Simulation summary

At the r²SCAN level, AgMgO6SSe (Cm) shows a DOS within ~0.4 eV of EF of 0.259 states/eV per atom and a frequency of the highest optical mode at Γ in the computed cell of 1106 1/cm. At the GGA-PBEsol level, Al4CuNiRh6 (I4/mmm) shows a DOS within ~0.4 eV of EF of 0.710 states/eV per atom, a near-EF spin polarization of -26.27 %, a Hill shear modulus of 101.8 GPa, an E_Hill of 264.2 GPa, a frequency of the highest optical mode at Γ in the computed cell of 372.3 1/cm and a largest single-site spin moment (m_max) of 0.909 μB.